DFT results

[DFT (LDA)] In6Ga2Bi (C2/m, No. 12), (010) slab, 4.7 Å thick (remark: doubtful): density of states within about 0.2 eV of the Fermi energy = 0.365 states/eV per atom
[r2SCAN+D3(BJ)-ATM] Na2ZrCl6 (R-3, No. 148), two-dimensional structure, layer count 3: EA = 4.26 eV
[DFT-PBEsol] Mn2FeCo (I-4m2, No. 119), (100) slab, 5.2 Å thick (remark: doubtful): electron work function = 4.69 eV
[DFT (r2SCAN)] TaNb6C3N4 (Cm, No. 8), V_{Nb}^{×} (site 4 of 6), 42-atom simulation cell: average outward displacement of the defect's nearest neighbors = 0.160 Å, largest displacement magnitude among host-lattice atoms = 0.214 Å
[HSE03] AsSe2 (C2, No. 5), two-dimensional structure, layer number N = 1: IP = 5.71 eV
[rev-vdW-DF2] Ta6WMo5 (Immm), (001) surface, 20.3 Å film: density of states within about 0.2 eV of the Fermi energy = 0.751 states/eV per atom
[rev-vdW-DF2] TiHf2NbTe8 (P1), P substituting for Te (site 8 of 8), 1 in 16: ΔE_sub = 0.21 eV
[BLYP] SrCu4Ga4 (I4/m, No. 87) (remark: doubtful: it includes the strain energy of another functional's geometry): E_form = -0.09 eV/atom
[OFR2] PtPdNi4 (F-43m, No. 216): density of states within about 0.4 eV of the Fermi energy = 1.640 states/eV per atom, spin polarization ratio near the Fermi energy = -55.33 %, highest spin magnetic moment among all atomic sites = 0.672 Bohr magnetons
[GW (G₀W₀@r2SCAN)] 4H-SiC: computed maximum bandgap in the neighbourhood of the Fermi energy = 3.097 eV, computed E_gap (HOMO-LUMO) = 3.097 eV; vs expt.: band gap 3.26 eV (4H, indirect)
[HISS] CaNi2Ga (P63/mmc, No. 194): density of states within about 0.2 eV of the Fermi energy = 0.431 states/eV per atom
[vdW-DF3-opt2] Sc3Cu2Al (P4/mmm, No. 123), (101) slab, 12.3 Å thick: electron work function = 3.80 eV
[DFT-PBEsol] Co4Pd3 (Immm): polycrystalline P-wave velocity = 5.531 km s⁻¹, speed of sound (shear waves, polycrystal) = 2.772 km s⁻¹, Debye temperature derived from elastic moduli = 400.1 K
[DFT (LDA)] HfCoSi (P4/nmm, No. 129), (100) slab, 5.5 Å thick (remark: doubtful: it includes the strain energy of another functional's geometry): γ_surf = 2.99 J m-2
[EAM (force field)] Ni8CuAg5 (Amm2, No. 38): cell volume per atom = 13.6 Å^3/atom
[SOGGA] LaZnSi (I-4m2), neutral La vacancy (next to 8 Si and 4 Zn), 30-atom cell: density of states within about 0.4 eV of the Fermi energy = 0.566 states/eV per atom